Formula  Space group  Functional  Mean Bader basin volume (Au) [Å³]  Mean Bader basin volume (Zn) [Å³]  Mean Bader basin volume (Al) [Å³]
Au8ZnAl2  P-1  r2SCAN meta-GGA  20.6  12.1  6.0